Calculated properties

clean Al(111), band of the bend of CH bonded to two C and Ru (mixed with the bend of CH bonded to two C; the 2nd highest in wavenumber of 6 such; one mode per cell) at the reacting site after the step RuCp2 → Ru(C5H5)* + C5H5*, cell covering 1.1 square nanometres by rev-vdW-DF2 (remark: such values missed their lab check in r2SCAN+rVV10; the product may have lower forms) -> harmonic vibrational frequency 1238 cm-1